* α-cristobalite SiO2(101) with 4.9 Q³ silanols/nm², O atom (in Cl3HfMgO; bonded to Hf and Mg) of the adsorbed product of the step Mg-O-H* + HfCl4 → Mg-O-HfCl3* + HCl (earlier: MgCp2 binds at O-H and loses Cp as CpH, then H2O replaces the grafted group's Cp with OH, releasing CpH), θ = 0.61 nm⁻²: HSE06 ΔSCF on r2SCAN+rVV10 geometries (remark: its lab check passed, but had no case like this; the product may have lower forms) core-level O 1s binding energy (from the vacuum level of the adsorbate-free surface, calibrated to one measured line) 535.90 eV, core-level O 1s binding-energy shift (relative to the substrate's own line) -2.05 eV